[G0W0+BSE] MgCd2Cl6 (space group C2/m): binding energy E_bind of the lowest momentum-direct exciton = 0.753 eV, index of refraction n at a wavelength of 589 nm accounting for electron-hole attraction = 1.896
[PBEsol+DMFT] tetragonal NbAgGe2 (space group P4/nmm): largest screened d-shell local moment in the paramagnetic phase = 0.077 Bohr magnetons, maximum equal-time d-shell moment = 1.726 Bohr magnetons, quasiparticle mass renormalisation = 1.076
[PBEsol] cubic LiZrPtGa (space group F-43m): bulk elastic modulus = 143 GPa
[HSE06] hexagonal ZrAu2Al (space group P6_3/mmc), under biaxial strain of -2.4% in the (0001) plane, other dimensions fixed: D(E) averaged from about 0.2 eV below to about 0.2 eV above EF = 0.372 states/eV per atom
[HSE06] CrIrZn4 (space group C2/m) (remark: not the ground state): magnetization M = 0.00 μB per atom
[TASK] monoclinic Cu2HgSiSeS2Te (space group Cm), [001] axis strained uniaxially by +3%: calculated E_gap = 0.88 eV
[optPBE-vdW] trigonal NiAg2In3 (space group P3m1): formation energy from the elements = 0.13 eV per atom
[AM05] Ti4CdAg (space group Pmmn): D(E) averaged from about 0.4 eV below to about 0.4 eV above EF = 0.826 states/eV per atom
[GFN1-xTB (tight binding)] orthorhombic Ga2AlP2As (space group Pmm2): volume per atom = 22.4 Å³/atom
[SevenNet-0 (machine-learned potential)] monoclinic SiP (space group C2/m) (remark: doubtful: it includes the strain energy of another functional's geometry): formation energy from the elements = -0.17 eV per atom [expt.: SiP (Cmc21): formation enthalpy = -61.9 kJ/mol (298 K)]
[PBEsol] hexagonal Nb4ZnC2As (space group P-6m2): formation energy from the elements = -0.59 eV per atom
[HSE06] trigonal Cu3Pt2Ni (space group P3m1): calculated E_gap = 0.00 eV